DFT results

Calculations on the reaction Ir(MeCp)(chd)* → Ir(cyclo[C(CH2)CHCHCHCH])(chd)* + H* on Ir(211) (chd: 1,3-cyclohexadiene) with rev-vdW-DF2 (remark: this method missed its lab check) yield a reaction barrier measured from the adsorbed reactant of 1.42 eV and a transition-state energy referenced to the vapour-phase reactant of -3.49 eV.

Calculations on an In atom (with a share of the trapped electrons; neighbours O at 2.22, 2.28, 2.29 and 2.44 Å; nearest metal Zn at 2.57 Å; 2.66 Å from the defect) at interstitial H (charge -1; as a hydroxyl; nearest metals Ga at 2.4 Å, In at 2.4 Å, Zn at 2.4 Å, In at 2.7 Å and Ga at 3.4 Å) in a-InGaZnO4 model prepared by cooling at 3 K/ps with DFT-r2SCAN (remark: such values missed their lab check, which had only other elements; a learned potential made the glass; metals trap two of the electrons, and in HSE06 such forms are almost never as stable as charge +1; includes a lasting rearrangement of the glass) yield a ¹¹⁵In quadrupolar coupling constant C_Q of -280 MHz and an electric field gradient asymmetry parameter of 0.18.

Calculations on C at the Σ7 (0001) twist grain boundary in hcp Ru (most stable interstitial site, one solute atom per 1.33 nm²) with DFT-r2SCAN (remark: this method missed its lab check) yield a solute segregation energy, referenced to an interstitial site in bulk Ru (negative values favour segregation) of -1.36 eV.

With DFT-r2SCAN, we obtain for an O atom (bonded to 1 In, 1 Ga and 1 Zn at 1.85 to 2.09 Å) in amorphous 3:2:1 indium-gallium-zinc oxide (defect-free, quenched sample 2) (remark: such values missed their lab check; a learned potential made the glass) a ¹⁷O C_Q of 5.55 MHz and an electric field gradient asymmetry parameter of 0.62.

With transition-state theory on optB88-vdW//r²SCAN+rVV10, we obtain for HfCl4 adsorbed on β-Si3N4(0001) surface terminated with 6.0 Si-H and 6.0 NH groups per nm² (1.50 nm² cell) (remark: not checked against measurements) an Arrhenius activation energy for molecular desorption (250 °C) of 0.63 eV, a log10 of the rate coefficient for molecular desorption in s⁻¹ at 150 °C of 8.8, a log10 of the rate coefficient for molecular desorption in s⁻¹ at 250 °C of 10.3, a log10 of the rate coefficient for molecular desorption in s⁻¹ at 350 °C of 11.2 and a log10 of the rate coefficient for molecular desorption in s⁻¹ at 450 °C of 11.9.

Calculations on oxygen vacancy in amorphous In–Ga–Zn–O (In:Ga:Zn = 5:1:3) (168-atom sample no. 5, Fermi level at the conduction band minimum, against ½O2) with DD-PBE0 (remark: a learned potential made the glass; not checked against measurements; corrected for the glass's own relaxation) yield a min. E_f over sites (charge state 0) of 2.20 eV.

With LC-ωPBE-D3(BJ)/SMD//B3LYP-D4, we obtain for H3O⁺-assisted B–O bond scission by aqueous H3PO4 in the B(OH)2–OSi(OH)3 cluster model of borosilicate glass (3 further explicit waters, etchant at 1 mol/L, its parts already together, associative path) (remark: this method missed its lab check) an activation free energy at 25 °C (largest rise from the reactants or any earlier minimum) of 51.8 kJ/mol and a log10 of the Eyring rate constant per bond (s⁻¹) at 25 °C and 1 M preassociated etchant of 3.7.

Calculations on intact adsorbed N2H4 on bare, unpassivated (100) TiN (coverage 0.86 per nm²) with r²SCAN on r²SCAN+rVV10 geometries yield an adsorbate-modified work function of 1.88 eV.

With RPBE//rev-vdW-DF2, we obtain for Mo3Al (210) (Pm-3n, #223) (outer planes as cut: AlMo4/Mo/Al/Mo at depths of 0.0/0.6/1.1/1.7 Å) (remark: not checked against measurements) a work function of 4.32 eV.

Calculations on WZ Al0.67Sc0.33N(0001) between (0001)-oriented titanium plates with no voltage across them (8 cation planes thick, ordered alloy with zigzag chains of the rarer cation, hcp Ti strained to fit the film, single domain, at the interface that the polarization points toward) with r²SCAN+rVV10 (remark: not checked against measurements; an electrode reconstructed; an interface reacted) yield a surface density of contacts between the film's Sc and the electrode's Ti of 25.3 per nm², a shortest contact distance between film Sc and electrode Ti atoms of 2.94 Å and an average Sc(film)–Ti(electrode) contact distance of 3.23 Å.

Calculations on an ordered monolayer of the phosphonic acid C12H11O3P (R-PO(OH)2 → RPO3H* + ½ H2, R = biphenyl-4-yl) on pristine (110) facet of W (4.72 molecules per nm², 2 per cell) with optB88-vdW on rev-vdW-DF2 geometries (remark: this kind of calculation missed its lab check; such changes were mostly too negative; noisy by about 0.05 eV) yield a work function shift relative to the uncoated surface of -2.57 eV.

Calculations on the reaction O-H* + O-BCl2* → (O)2BCl* + HCl (later ligand exchange; following O-H* + BCl3 → O-BCl2* + HCl; the grafted B is bonded to one O and one OH of the surface) on amorphous SiO2 with 4.1 OH groups per square nanometer (1.45 nm² cell) with transition-state theory on rev-vdW-DF2//r²SCAN+rVV10 (remark: r2SCAN+rVV10 missed its lab check on barriers; one patch of a glass that a learned potential made) yield a log10 k (k in s⁻¹) at 100 °C of 6.7, a log10 k (k in s⁻¹) at 200 °C of 8.0, a log10 k (k in s⁻¹) at 300 °C of 8.9 and a log10 k (k in s⁻¹) at 400 °C of 9.5.